{"formula": "amorphous InGaZnO4", "case": "one Kr atom, at one cell's bottleneck, in a ring of 3 In, 3 Zn and 6 O atoms, centred 2.04 Å from the nearest atom of the undisturbed glass, closest contact Kr to O 2.64 Å", "xc": "r2SCAN+rVV10", "remark": "not checked against measurements; a learned potential made the glass; bonds of the glass change; a lower path may be missing", "barrier to permeation (highest point of the easiest path through the glass, relative to the free gas) [eV]": 4.72, "barrier to diffusion (highest point of the easiest path through the glass, relative to the lowest site) [eV]": 3.03, "zero-point correction to the barrier to permeation [eV]": 0.02}
{"formula": "amorphous Nb2O5 network", "case": "one Kr atom, at one cell's bottleneck, in a ring of 5 Nb and 5 O atoms, centred 1.97 Å from the nearest atom of the undisturbed glass, closest contact Kr to O 2.53 Å", "xc": "r2SCAN+rVV10", "remark": "not checked against measurements; a learned potential made the glass; bonds of the glass change; one of the path's saddles is unconfirmed, so the barrier may be too low", "barrier to permeation (highest point of the easiest path through the glass, relative to the free gas) [eV]": 3.76, "barrier to diffusion (highest point of the easiest path through the glass, relative to the lowest site) [eV]": 3.46, "zero-point correction to the barrier to permeation [eV]": 0.03}
{"formula": "amorphous GeSe2 network", "case": "one N2 molecule, bottleneck geometry for a single cell: centre to nearest atom of the empty glass 2.51 Å, shortest guest–glass separation N···Se 3.03 Å", "xc": "r2SCAN on r2SCAN+rVV10 geometries", "remark": "not checked against measurements; a learned potential made the glass; the top is approximate, as no saddle converged", "barrier to permeation (highest point of the easiest path through the glass, relative to the free gas) [eV]": 0.77, "barrier to diffusion (highest point of the easiest path through the glass, relative to the lowest site) [eV]": 0.80}
{"formula": "amorphous Zr2Al2O7 network", "case": "one N2 molecule, at one cell's bottleneck, in a ring of 1 Al, 3 Zr and 4 O atoms, centred 1.84 Å from the nearest atom of the undisturbed glass, closest contact N to O 2.18 Å", "xc": "r2SCAN+rVV10", "remark": "not checked against measurements; a learned potential made the glass; bonds of the glass change; for the intact gas, which may also react with the glass; the gas is partly an ion, which semilocal DFT favours; the barrier is only a lower bound for its path; a lower path may be missing", "barrier to permeation (highest point of the easiest path through the glass, relative to the free gas) [eV]": 4.84, "barrier to diffusion (highest point of the easiest path through the glass, relative to the lowest site) [eV]": 3.76, "zero-point correction to the barrier to permeation [eV]": 0.08}
{"formula": "amorphous GeO2 network", "case": "one He atom, at one cell's bottleneck, in a ring of 7 Ge and 7 O atoms, centred 2.27 Å from the nearest atom of the undisturbed glass, closest contact He to O 2.55 Å", "xc": "rev-vdW-DF2 on r2SCAN+rVV10 geometries", "remark": "not checked against measurements; a learned potential made the glass", "barrier to permeation (highest point of the easiest path through the glass, relative to the free gas) [eV]": 0.14, "barrier to diffusion (highest point of the easiest path through the glass, relative to the lowest site) [eV]": 0.20}
{"formula": "amorphous WO3 network", "case": "one H2 molecule, bottleneck geometry for a single cell: centre to nearest atom of the empty glass 3.45 Å, shortest guest–glass separation H···O 3.09 Å", "xc": "PBE0-D3(BJ) on r2SCAN+rVV10 geometries", "remark": "not checked against measurements; a learned potential made the glass; its cells are open ones, with large voids; the top is approximate, as no saddle converged", "barrier to permeation (highest point of the easiest path through the glass, relative to the free gas) [eV]": -0.07, "barrier to diffusion (highest point of the easiest path through the glass, relative to the lowest site) [eV]": 0.13}
{"formula": "amorphous MgAl2O4 network", "case": "one triplet O2 molecule, bottleneck geometry for a single cell: centre to nearest atom of the empty glass 1.03 Å, shortest guest–glass separation O···Al 1.90 Å", "xc": "r2SCAN+rVV10", "remark": "not checked against measurements; a learned potential made the glass; bonds of the glass change; the search can miss sites where the gas takes an electron or reacts; for the intact gas, which may also react with the glass; the gas reacts beyond the saddle; the barrier is only a lower bound for its path; the gas is partly an ion, which semilocal DFT favours; some of the gas's spin passes to the glass; a lower path may be missing", "barrier to permeation (highest point of the easiest path through the glass, relative to the free gas) [eV]": 3.11, "barrier to diffusion (highest point of the easiest path through the glass, relative to the lowest site) [eV]": 2.48, "zero-point correction to the barrier to permeation [eV]": 0.05}
{"formula": "Si40O70 model of amorphous SiOₓ with x = 1.75", "case": "one H2O molecule, at one cell's bottleneck, in a ring of 10 Si and 9 O atoms, centred 2.03 Å from the nearest atom of the undisturbed glass, closest contact H to O 1.68 Å", "xc": "r2SCAN on r2SCAN+rVV10 geometries", "remark": "not checked against measurements; the glass is a bond-switching model", "barrier to permeation (highest point of the easiest path through the glass, relative to the free gas) [eV]": 0.48, "barrier to diffusion (highest point of the easiest path through the glass, relative to the lowest site) [eV]": 0.80}
{"formula": "silicon-rich hydrogenated amorphous silicon nitride (SiN:H) with 13% H (modelled as Si52N56H16)", "case": "one H2 molecule, at one cell's bottleneck, in a ring of 6 Si and 4 N atoms, centred 1.81 Å from the nearest atom of the undisturbed glass, closest contact H to N 1.81 Å", "xc": "PBE0-D3(BJ) on r2SCAN+rVV10 geometries", "remark": "not checked against measurements; the glass is a bond-switching model", "barrier to permeation (highest point of the easiest path through the glass, relative to the free gas) [eV]": 1.27, "barrier to diffusion (highest point of the easiest path through the glass, relative to the lowest site) [eV]": 1.43}
{"formula": "amorphous TiSi2O6", "case": "one Xe atom, at one cell's bottleneck, in a ring of 4 Ti, 4 Si and 8 O atoms, centred 1.49 Å from the nearest atom of the undisturbed glass, closest contact Xe to O 2.76 Å", "xc": "PBE0-D3(BJ) on r2SCAN+rVV10 geometries", "remark": "not checked against measurements; a learned potential made the glass; bonds of the glass change", "barrier to permeation (highest point of the easiest path through the glass, relative to the free gas) [eV]": 2.90}